Calculated properties

Compound & Case & Theory & Remark & Result \\
\hline
aqueous [Zn(C2H4O7P2)(H2O)4]²⁻ & octahedral, singlet, ligand bound by 2 phosphoryl O, protonated at alcohol O; ligand, in any protonation state: 1-hydroxyethane-1,1-diphosphonate & B3LYP-D4/C-PCM with 12 explicit outer waters & - & mean bond length from Zn to the ligand's phosphoryl O 2.064 Å; mean bond length from Zn to water 2.167 Å; number of hydrogen bonds donated to the outer waters 4; number of hydrogen bonds accepted from the outer waters 11 \\
amorphous In-Ga-Zn-O (In:Ga:Zn = 2:1:2) & Zn atom (bonded to 3 O; to 4 O without the defect; 1.67 Å from the defect) at an O vacancy (charge 0; the missing O was bonded to 1 In, 1 Ga and 1 Zn; nearest metals Zn at 1.7 Å, In at 1.8 Å, Ga at 2.4 Å, Zn at 2.9 Å and In at 3.2 Å) & r2SCAN & not checked against measurements; a learned potential made the glass; with the core hole its sign may differ & initial-state Zn 1s binding-energy shift (relative to its element's mean in the defect-free film) 0.64 eV; initial-state Zn 1s binding-energy shift (relative to the same atom without the defect) 0.74 eV \\